Calculated properties

At the optB88-vdW//rev-vdW-DF2 level, the reaction dmpd* + O* → CH3C(CH2)CHC(CH2)CH2* + OH* on Ru(10-15) (dmpd: 2,4-dimethylpentadienyl) (remark: the same calculation in rev-vdW-DF2 missed its lab check) shows an activation energy relative to the separately adsorbed reactants of 1.83 eV.
According to rev-vdW-DF2, the surface reaction CH2CHCCH2* + O* ⟶ CH2CCHCH* + OH* on the Ir(111) slab (remark: this method missed its lab check) has an activation energy relative to the separately adsorbed reactants of 1.45 eV.
According to RPBE//rev-vdW-DF2, the Langmuir–Hinshelwood step HF* + O* → OH* + F* on the (110) surface of Mo precovered with 6.2 O per nm² (1.12 nm² of surface per periodic cell) has an activation energy relative to the separately adsorbed reactants of 0.08 eV, an activation barrier for the back reaction starting from separately adsorbed products of 0.63 eV and a ΔEa,app (covered − clean), with gas-phase reference states of 0.41 eV.
At the RPBE//rev-vdW-DF2 level, the reaction Rh(cod)(Cp)* + H* → Rh(cod)* + CpH* on Rh(211) (cod: 1,5-cyclooctadiene) (remark: the saddle is only one stage's, and another may be higher; a lower path, on which other bonds change too, may exist; DFT didn't follow the whole path) shows an activation energy relative to the separately adsorbed reactants of 0.65 eV.